DFT results

Formula, Method, Theoretical minimum direct band gap [eV], observed
tetragonal BiOBr, hybrid DFT (HSE06), 3.30, "smallest direct gap 3.0 eV (293 K, optical absorption)"